ZrVS4 (P-6m2) (biaxially strained by +0.5% in the (0001) plane) was studied in GGA-PBE, where its average DOS within approximately ±0.2 eV of the Fermi level equals 0.335 states/eV per atom, its spin polarization around the Fermi energy equals -51.76 % and its max. atomic spin moment ms equals 0.812 μB.